Computed values

* surface step CH3NCH2* + O* → CH3NCH* + OH* on the (111) face of copper: RPBE//rev-vdW-DF2 (remark: not checked against measurements) reaction energy relative to isolated adsorbed species, without coadsorbate interactions -0.01 eV
* a-InGaZnO4 (cooling rate 270 K/ps), O atom (bonded to 1 In, 1 Ga and 1 Zn at 1.84 to 2.17 Å), quenched, defect-free, sample ID 2: LAK on r2SCAN geometries (remark: such values missed their lab check; a learned potential made the glass) C_Q(¹⁷O) 5.43 MHz
* TiCl4/hydroxylated m-ZrO2(-111), bridging OH density 4.5 nm⁻², associative (non-dissociative) adsorption at 0.75 nm⁻²: r2SCAN+rVV10 (remark: not checked against measurements; a bond of the surface opens) adsorbate binding energy E_b (more negative = stronger binding) -2.87 eV
* H-covered Ru(0001) (θ = 1 ML, fcc sites), surface Ru atom (bonded to 2 H and 9 Ru, and to O of the adsorbate; level with the adsorbate-free surface's top heavy atom; one of 3 alike) beside reacted O2 (turned into HO2 (with H from the slab, on Ru)), surface coverage 0.99 nm⁻²: PBEsol ΔSCF on r2SCAN+rVV10 geometries (remark: other products may be lower) BE(Ru 3d5/2) relative to the Fermi edge with single-line experimental calibration 279.99 eV, E_B(Ru 3d5/2) − E_B(substrate Ru 3d5/2) 0.00 eV